Calculated properties

With DFT (r2SCAN), we obtain for the (010) facet of ordered InAs0.4Sb0.6 (No. 44) (t_film = 11.2 Å) a calculated smallest direct gap of 0.677 eV. Experiment gives bulk InAs0.4Sb0.6 (alloy, F-43m) an optical gap of 0.1 eV (298 K, approximate composition of gap minimum; may be raised by Moss-Burstein shift, optical absorption).

Calculations on the (100) surface of WPtNi2 (I-4m2) (7.3 Å film) with EAM (force field) yield a surface energy of 2.23 J/m2.